Simulation summary

Ir(cyclo[CCHCHCHCH])(cod) adsorbed on Ir(111), cod: 1,5-cyclooctadiene | rev-vdW-DF2 (remark: this method missed its lab check) | formation energy (against Ir(s), CH4(g) and H2(g)): 10.80 eV
amorphous oxide of In and Ga in the atomic ratio 3:1, In atom (bonded to 5 O at 2.07 to 2.34 Å), melt-quench model no. 3, without defects | r²SCAN (remark: such values missed their lab check, which had only other elements; a learned potential made the glass) | quadrupole coupling C_Q of ¹¹⁵In: -259 MHz | field-gradient asymmetry η: 0.62
LaPt (Cmcm), monocrystalline with (101) top facet, current flow along [10-1], zero surface specularity | r2SCAN + a Boltzmann size-effect model (remark: not checked against measurements; its bulk resistivity comes from a calculation that missed its lab check) | square-wire resistivity at 295 K (5 nm wide): 35.6 μΩ cm | square-wire resistivity at 295 K (10 nm wide): 25.8 μΩ cm | square-wire resistivity at 295 K (20 nm wide): 20.9 μΩ cm
gaseous AsH2(OEt) | PBE0-D3(BJ) | As-H distance (centre to ligand): 1.535 Å | As-O distance (centre to ligand): 1.783 Å | intrinsic atomic orbital charge on the central As: 0.51 e | Bader charge on the central As: 1.18 e
amorphous multicomponent oxide with In, Ga and Zn cations in a mole ratio of 1:1:2, Ga atom (bonded to 4 O and 1 H; to 4 O without the defect; 1.73 Å from the defect) at an O vacancy holding one H (charge -1; as H on metal; the missing O was bonded to 1 In, 1 Ga and 2 Zn; nearest metals Zn at 2.1 Å, In at 2.3 Å, Zn at 2.3 Å, Ga at 2.5 Å and Ga at 3.4 Å) | HSE06 on r2SCAN geometries (remark: such values missed their lab check; a learned potential made the glass; metals trap two of the electrons, and in HSE06 such forms are almost never as stable as charge +1; includes a lasting rearrangement of the glass) | quadrupole coupling C_Q of ⁷¹Ga: 23.8 MHz
BH₂OH* fragmentation step giving BH₂* + OH* on an Mo(111) slab | RPBE//rev-vdW-DF2 (remark: not checked against measurements) | reaction energy (each species adsorbed separately): -0.52 eV
Hf(NMe2)4 adsorbed on bare NiAl(110), molecular adsorption, coverage 1.08 nm⁻² | r2SCAN+rVV10 | shortest bond from adsorbate Hf to surface Ni: 2.68 Å | shortest bond from adsorbate N to surface Al: 1.99 Å | largest change in Hf-N bond length on adsorption: 0.301 Å | largest change in C-N bond length on adsorption: 0.032 Å
uncovered TiN(100) vs. amorphous Si₃N₄ functionalized with NH₂ at 4.3/nm² and NH at 4.3/nm², initial uptake of tricarbonyl(2,3-dimethylbutadiene)ruthenium after the inhibitor trimethoxy(propyl)silane (100 Pa; a full layer wherever it stays), precursor gas at 10 Pa | transition-state theory on r2SCAN+rVV10 (no better than guessing on published processes) (remark: this method missed its lab check on sticking probabilities; first steps on ideal surfaces, not a film's selectivity; one patch of a glass that a learned potential made; the limits are for a further step that takes 1 s or no time; the slab has a lower form; this approach missed its lab check on selectivity) | lower limit of log10 of the uptake rate on TiN(100) over that on Si3N4 (150 °C): -5.6 | upper limit of log10 of the uptake rate on TiN(100) over that on Si3N4 (150 °C): -1.3
gas-phase reaction InMe3(PMe3) → InMe3 + PMe3 | CCSD(T)//PBE0-D3(BJ) | bond dissociation enthalpy at 298 K: 67.8 kJ/mol
parallel-aligned PtSe₂ homobilayer with AbC/AbC registry, stacking written from the bottom layer up, anion sites capitalized | rev-vdW-DF2 (remark: not checked against measurements; sensitive to the choice of valence shells) | interlayer spacing between the facing atomic planes: 2.568 Å
NiSi₂ (Fm-3m), shear displacement of 1/2[1-10] across the (111) slip plane, slip between atomic layers 1.55 Å apart, 3% compression along the plane normal, energies as enthalpies at fixed normal stress | RPBE on r2SCAN geometries (remark: not checked against measurements) | unstable stacking fault energy (relaxed only along the normal): 1320 mJ/m²
free-standing (100)-cut slab of CaF₂-type CeO₂ (Fm-3m) containing 6 cation planes, after adsorption of 1 H₂O per 29 Å² on each of the two surfaces | r2SCAN+rVV10 (remark: this method missed its lab check) | surface energy (mean of both faces, relative to the crystal and free H2O at 0 K): 0.93 J/m2 | energy change from the bare film (per H2O taken up, negative if favorable): -1.814 eV
amorphous multicomponent oxide with In, Ga and Zn cations in a mole ratio of 3:1:1, In atom (neighbours O at 2.13, 2.14, 2.18, 2.22 and 2.29 Å; H at 1.91 Å; nearest metal Zn at 3.09 Å; 1.91 Å from the defect) at an O vacancy holding one H (charge +1; as H on metal; the missing O was bonded to 3 In; nearest metals In at 2.0 Å, In at 2.1 Å, In at 2.2 Å, In at 3.2 Å and Ga at 3.6 Å) | HSE06 ΔSCF on r2SCAN geometries (remark: not checked against measurements; a learned potential made the glass; without the cell's charged background, about 0.2 eV higher per unit of positive charge) | core-level In 3d binding-energy shift (relative to its element's mean in the defect-free film): 0.06 eV
5-layer stack of WS2 in AbA CaC AbA BaB AbA stacking, stacking written from the bottom layer up, anion sites capitalized | r2SCAN+rVV10 | lattice constant (fixed at the lone layer's): 3.173 Å
2H-MoS₂, Mo vacancy, spin-polarized, total moment 0 μB at charge state 0 and 1 μB at charge state -1 | HISS (remark: the spin is unsure; may be a broken-symmetry spin state; such values missed their lab check) | relaxation energy (charge 0, from the geometry of charge -1): 0.07 eV | Huang Rhys factor (charge 0, from the geometry of charge -1): 2.9 | effective phonon energy (charge 0, along the 0/-1 configuration coordinate): 25 meV | relaxation energy (charge -1, from the geometry of charge 0): 0.07 eV | Huang Rhys factor (charge -1, from the geometry of charge 0): 2.7 | effective phonon energy (charge -1, along the 0/-1 configuration coordinate): 25 meV
defect of charge +2 consisting of holes self-trapped as a peroxide in an amorphous oxide of indium, gallium and zinc in the atomic ratio 1:1:4, charge +2, as a peroxide ion, with O bonded to Zn at 1.97 Å, Zn at 2.01 Å, and O bonded to Zn at 1.95 Å, Zn at 1.95 Å | r²SCAN (remark: a learned potential made the glass) | O-O bond length: 1.488 Å | highest harmonic wavenumber of the defect's atoms, with the host held: 852 cm-1 | mean Bader charge of that O: -0.70 e
GaAl7N8 (Cm), La on Ga's site, an ordered alloy | DD-RSH-CAM | zero phonon line (electron capture at charge +1): 4.75 eV | relaxation energy (electron capture at charge +1): 0.74 eV | mean phonon energy (electron capture at charge +1): 72 meV | lower bound on the Huang Rhys factor (electron capture at charge +1): 10.3 | classical barrier to nonradiative capture (electron capture at charge +1): 5.48 eV | emission peak if radiative (electron capture at charge +1): 4.01 eV
amorphous SiO₂ with 4.1 OH/nm², reaction O-H* + HfCp2Me2 → O-Hf(C5H5)2Me* + CH4 (HfCp2Me2 = bis(cyclopentadienyl)dimethylhafnium) at a full inhibitor layer of butylphosphonic acid (bound by BuPO3H2 + OH* → PC4H10O3* + H2O; 3.4 per nm²), less one molecule per cell,, 1.45 nm² surface unit cell, gas-phase pressure of 10 Pa | transition-state theory on optB88-vdW//r2SCAN+rVV10 (remark: not checked against measurements; a higher saddle may lie on the way; a spectator ligand has slipped on or left its metal; one patch of a glass that a learned potential made; the slab has a lower form; with estimated vibrations) | log10 of the net rate per site in s⁻¹, ignoring competing reactions (150 °C): 0.3 | log10 of the net rate per site in s⁻¹, ignoring competing reactions (250 °C): -0.5 | log10 of the net rate per site in s⁻¹, ignoring competing reactions (350 °C): -0.9
reaction cyclo[CH2CH2CH2CH2CH2]* → cyclo[CH2CH2CH2CH2CH]* + H* on Si-terminated C49-TiSi2(021) (axes a < c < b) | RPBE//rev-vdW-DF2 | energy of the transition state relative to the gas-phase reactant: 1.85 eV
substitutional nitrogen impurity (N_O) in an amorphous oxide of Ga and Zn in the atomic ratio 1:1, O site, original bond lengths 1.89 Å (Ga) and 1.94, 1.97, 2.05 Å (Zn) | HSE06 (remark: a learned potential made the glass; not checked against measurements, and a related check on crystals missed; one site in one model) | reaction energy of filling the O vacancy (negative if favourable) (from ½N2, charge 0 when empty and -1 when filled, Fermi level at the conduction band minimum): -0.59 eV | reaction energy of filling the O vacancy (negative if favourable) (from ½N2, charge +2 when empty and -1 when filled, Fermi level at the conduction band minimum): -2.46 eV
gas-phase reaction TiCp2Cl2 + HF → TiCpFCl2 + CpH | transition-state theory on ωB97M-V//PBE0-D3(BJ) (remark: not checked against measurements; the barrier from the reactants' complex may be much higher) | log10 of the rate per molecule in s⁻¹ under 100 Pa of the co-reactant (200 °C): -12.0 | log10 of the rate per molecule in s⁻¹ under 100 Pa of the co-reactant (300 °C): -9.4 | log10 of the rate per molecule in s⁻¹ under 100 Pa of the co-reactant (400 °C): -7.6
amorphous multicomponent oxide with In, Ga and Zn cations in a mole ratio of 2:1:2, In atom (neighbours O at 2.08, 2.09, 2.10 and 2.10 Å; nearest metal Zn at 3.19 Å; 4.7 Å from the defect) at an O vacancy (charge +1; the missing O was bonded to 1 In, 1 Ga and 1 Zn; nearest metals Ga at 1.7 Å, Zn at 2.0 Å, In at 2.1 Å, In at 3.3 Å and Zn at 3.4 Å) | r²SCAN (remark: not checked against measurements; a learned potential made the glass; the structure isn't a minimum in HSE06; this method's Ga and In couplings were 30 to 70% too small in two measured radicals; the isotropic part lacks core polarization; this form is never the stable one in HSE06) | isotropic ¹¹⁵In hyperfine coupling: 50.5 MHz | principal ¹¹⁵In hyperfine value (smallest in size): 48.5 MHz | principal ¹¹⁵In hyperfine value (middle in size): 48.6 MHz | principal ¹¹⁵In hyperfine value (largest in size): 54.5 MHz
bare monoclinic ZrO2(-111), C atom (in C3H8N; bonded to 3 H and N) of the adsorbed product of the step Hf(NEtMe)4 → Hf(NEtMe)3* + NEtMe*, coverage 0.75 per nm² | r2SCAN+rVV10 (remark: the product may have lower forms) | bond length C-H: 1.10 Å | bond length C-N: 1.45 Å | height above the adsorbate-free surface's top heavy atom: 1.8 Å
pristine monoclinic HfO₂(-111), C atom (bonded to 2 H, C and Ga, and to Hf of the surface) of intact adsorbed GaEt3, areal coverage of 0.76 per square nanometer | PBEsol ΔSCF on r2SCAN+rVV10 geometries (remark: its lab check passed, but had no case like this) | core-level C 1s binding energy (from the vacuum level of the adsorbate-free surface, calibrated to one measured line): 288.86 eV
GaInO₄Zn (P2/m), Zn vacancy, ordered cations, spin moment of 1 μB in the -1 charge state and 0 μB in the -2 charge state | HSE06 (remark: one charge is never the lowest (negative U); the carrier changes its orbital on the way; such barriers missed their lab check, and real ones can be far lower) | classical capture barrier from the configuration-coordinate curves (electron capture at charge -1): 0.12 eV | Marcus capture barrier (electron capture at charge -1): 0.25 eV | Marcus capture barrier (hole capture at charge -2): 0.01 eV
vertical heterojunction of single-layer MoSe₂ over single-layer WSe₂ in parallel AbA CaC stacking, registry given bottom first, anions in caps, strained to a shared lattice constant a | optB86b-vdW (remark: not checked against measurements) | valence band maximum relative to the vacuum above: -5.244 eV | conduction band minimum relative to the vacuum above: -4.008 eV
bare Cu(111) surface, reaction [C6H13S]* + HfCp(NMe2)3 → NMe2* + [C6H13S]Hf(C5H5)(NMe2)2 (HfCp(NMe2)3 = (cyclopentadienyl)tris(dimethylamido)hafnium) at a full inhibitor layer of hexanethiol (bound by HexSH → C6H13S* + ½ H2; 6.1 per nm²), 1.48 nm² surface unit cell, gas-phase pressure of 10 Pa | transition-state theory on optB88-vdW//r2SCAN+rVV10 (remark: not checked against measurements; a structure isn't fully relaxed; a surface atom is drawn up, over an unknown barrier; from a constrained structure, not a true saddle; with estimated vibrations) | Arrhenius activation energy of the reaction from the adsorbed state (250 °C): 3.02 eV | log10 of the rate constant of the reaction from the adsorbed state in s⁻¹ (250 °C): -16.4 | log10 of the reaction probability per collision (250 °C): -30.2
amorphous multicomponent oxide with In, Ga and Zn cations in a mole ratio of 2:2:1, O atom (bonded to 1 In and 2 Ga at 1.85 to 2.16 Å), melt-quench model no. 2, without defects | r2SCAN with semicore states (remark: such values missed their lab check; a learned potential made the glass) | quadrupole coupling C_Q of ¹⁷O: 5.44 MHz
gas-phase reaction Lu(NMe2)3 → Lu(NMe2)2 + NMe2 | a collision-limit estimate on PBE0-D3(BJ) (remark: not checked against measurements) | log10 of an upper bound on the high-pressure rate constant in s⁻¹ (200 °C): -15.5 | log10 of an upper bound on the high-pressure rate constant in s⁻¹ (300 °C): -9.3 | log10 of an upper bound on the high-pressure rate constant in s⁻¹ (400 °C): -5.1
Co (P6₃/mmc), substrate-free layer, 0.74 nm thick, parallel to the (11-20) plane, at 300 K, for charge transport in the [1-100] direction in a slab of 6 atomic planes | r2SCAN on rescaled PBEsol geometries (remark: not checked against measurements) | ballistic conductance per width (Fermi level shifted by -0.2 eV): 8.01 G₀/nm | ballistic conductance per width (Fermi level shifted by -0.1 eV): 8.53 G₀/nm | ballistic conductance per width (Fermi level shifted by +0.1 eV): 9.10 G₀/nm | ballistic conductance per width (Fermi level shifted by +0.2 eV): 9.34 G₀/nm
baddeleyite-type (P21/c) Hf₀.₅Zr₀.₅O₂ with 12.5% W substitution and 6.25% charge-compensating vacancies, both as a share of cation sites, stress-free, Zr₁₄Hf₁₂W₄O₆₄ SQS supercell, one configuration | GGA-PBEsol (remark: not checked against measurements; the polar phase is strongly distorted) | energy relative to the polar Pca21 phase: -71.0 meV per formula unit
the gas-phase reaction Si(CH3)3(OCH3) + SiF(OSiH3)3 → SiF(CH3)3 + Si(OCH3)(OSiH3)3, second reactant: a molecular model of a fluoride; surface modeled: silica | transition-state theory with Eckart tunneling on r2SCAN-D4//ωB97X-D3(BJ) (remark: not checked against measurements) | log10 of the rate constant in cm³ molecule⁻¹ s⁻¹ (100 °C, high-pressure limit): -30.6 | log10 of the rate constant in cm³ molecule⁻¹ s⁻¹ (200 °C, high-pressure limit): -27.7 | log10 of the rate constant in cm³ molecule⁻¹ s⁻¹ (300 °C, high-pressure limit): -25.8 | log10 of the rate constant in cm³ molecule⁻¹ s⁻¹ (400 °C, high-pressure limit): -24.5